Calculations on V₃Se₂Te₄ (P6̄m2, #187) with rVV10 yield a magnetic moment per atom of 0.3 μ_B/atom. Calculations on HfVSe2Te2 (Cm) with rVV10 yield a magnetic moment per atom of 0.2 μ_B/atom. Calculations on ScNi₅ (P6/mmm, #191) (applied [11̄00]–[112̄0] shear of +6.75%) with r2SCAN+rVV10 yield a magnetic moment per atom of 0.3 μ_B/atom. With PBEsol, we obtain for VAlO₃ (P6₃/mmc, #194) (moments aligned ↑↑↓↓) a magnetic moment per atom of 0.0 μ_B/atom. Calculations on Fe₆GaGe (P4/mmm, #123) ((001) in-plane biaxial strain of -1.5%) with r2SCAN+SOC yield a magnetic moment per atom of 1.8 μ_B/atom. With HLE17, we obtain for Sr₂CuP₂O₈ (C2/m, #12) a magnetic moment per atom of 0.1 μ_B/atom. With PBEsol, we obtain for TiFe₄In (F4̄3m, #216) ((111) in-plane biaxial strain of +1.6%) (remark: doubtful) a magnetic moment per atom of 1.0 μ_B/atom. Calculations on VW₄S₉Te (R3m, #160) with r2SCAN+D3(BJ) yield a magnetic moment per atom of 0.1 μ_B/atom. Calculations on NiPt₂Cu₃ (Pmmm, #47) with rMS-RPBEl yield a magnetic moment per atom of 0.2 μ_B/atom. With r2SCAN, we obtain for Mn₂Co₃Al (Cmmm, #65) a magnetic moment per atom of 1.3 μ_B/atom. Calculations on YbCo₂O₄ (P2/m, #10) with HSE06 (remark: 4f moments left out) yield a magnetic moment per atom of 0.0 μ_B/atom. With r2SCAN, we obtain for manganese aluminum (MnAl) (P4/mmm, #123) (uniaxial strain ∥ [001]: -1.5%) a magnetic moment per atom of 1.3 μ_B/atom. Calculations on IrRuO3 (Pm-3m) with r2SCAN+SOC (remark: doubtful) yield a magnetic moment per atom of 0.5 μ_B/atom. Calculations on BaVAs₂O₈ (C2/m, #12) (under biaxial strain of +1% in the (001) plane, other dimensions fixed) with HSE06 yield a magnetic moment per atom of 0.1 μ_B/atom. Calculations on CrPt7 (Fm-3m) with vdW-DF2 yield a magnetic moment per atom of 0.5 μ_B/atom. Calculations on VFeNi₂ (P4/mmm, #123) ((001) in-plane biaxial strain of -0.5%) with rev-vdW-DF2 (remark: doubtful) yield a magnetic moment per atom of 0.2 μ_B/atom. With HSE12s, we obtain for FeCu₁₂In₃ (P4/mmm, #123) (uniaxial strain ∥ [100]: +1.5%) a magnetic moment per atom of 0.2 μ_B/atom. With PBEsol, we obtain for Cu₂CrSiSe₄ (Pmn2₁, #31) (under biaxial strain of +3.6% in the (100) plane, other dimensions fixed) a magnetic moment per atom of 0.5 μ_B/atom. With r2SCAN, we obtain for Mn₃Fe₃PdNi (Cmcm, #63) a magnetic moment per atom of 2.5 μ_B/atom. With AM05+SOC, we obtain for MnNi₆Zn (P4/mmm, #123) a magnetic moment per atom of 0.7 μ_B/atom. With LDA, we obtain for YCo2As2 (I4/mmm) a magnetic moment per atom of 0.3 μ_B/atom. With r2SCAN, we obtain for La₂Fe₁₇ (R3̄m, #166) a magnetic moment per atom of 2.2 μ_B/atom. Calculations on SmNiRuGe₂ (I4̄m2, #119) (P = 1.5 GPa) with r2SCAN (remark: doubtful: the cells may be in different spin or electronic states, so their differences needn't come from the stated change) yield a magnetic moment per atom of 1.2 μ_B/atom. Calculations on V₂S₃O₉ (P1, #1) with r2SCAN yield a magnetic moment per atom of 0.0 μ_B/atom. With PBEsol, we obtain for Fe2PtNi9 (Cmmm) (-1.5% uniaxial strain along [001]) a magnetic moment per atom of 0.9 μ_B/atom. Calculations on Pt₄AuNi₅ (P4/mmm, #123) (FM ordering) with rMS-RPBEl yield a magnetic moment per atom of 0.5 μ_B/atom. Calculations on MoPO₅ (C2/c, #15) (P = 2 GPa) with PBEsol yield a magnetic moment per atom of 0.1 μ_B/atom. With r2SCAN, we obtain for Nb₅Mo₄Fe (P4/mmm, #123) a magnetic moment per atom of 0.1 μ_B/atom. With r2SCAN, we obtain for Y₄FeRuCo₂ (Pm, #6) a magnetic moment per atom of 0.4 μ_B/atom. With LDA, we obtain for V₂OH₂F₂ (C2/c, #15) (applied [010]–[001] shear of +3.6%) a magnetic moment per atom of 0.6 μ_B/atom. Calculations on Mg₄Rh₂CoAu (R3̄m, #166) with PBEsol+SOC yield a magnetic moment per atom of 0.1 μ_B/atom. With r2SCAN+rVV10, we obtain for MnFe₈Pt₂Pd (Amm2, #38) (applied [001]–[010] shear of +2.25%) (remark: not the ground state) a magnetic moment per atom of 2.4 μ_B/atom.